Q: What does HSE06 ΔSCF on r2SCAN geometries give for an In atom (with a share of the trapped electrons; neighbours O at 2.01, 2.18 and 2.21 Å; nearest metal In at 2.77 Å; 2.19 Å from the defect) at an O vacancy (charge 0; the missing O was bonded to 2 In and 1 Zn; nearest metals In at 2.1 Å, In at 2.2 Å, Zn at 2.5 Å, Zn at 2.8 Å and Zn at 3.6 Å) in InGaZnO$_{4}$ in a low-density amorphous state at 4.75 g/cm³ (remark: not checked against measurements; a learned potential made the glass)?
A: The core-level In 3d binding-energy shift (relative to its element's mean in the defect-free film) is 0.07 eV.